DFT results

1. hafnium dioxide [Pca2$_{1}$], point defect B$_\text{O}$, site 4a, local environment Hf: 3, O: 1, mean bond length at the site 2.21 Å: HSE06 distance from the B atom to its nearest neighbour, O (charge +5) 1.44 Å, displacement of the B atom from the lattice site (charge +5) 1.65 Å, distance from the B atom to its nearest neighbour, O (charge +3) 1.50 Å, displacement of the B atom from the lattice site (charge +3) 1.28 Å, distance from the B atom to its nearest neighbour, O (charge +2) 1.47 Å, displacement of the B atom from the lattice site (charge +2) 1.32 Å
2. gaseous dicobalt hexacarbonyl tert-butylacetylene (CCTBA), C atom (bonded to 3 H and C; one of 3 alike), gas phase, single molecule: r2SCAN+rVV10 bond length C-H 1.09 Å, bond length C-C 1.54 Å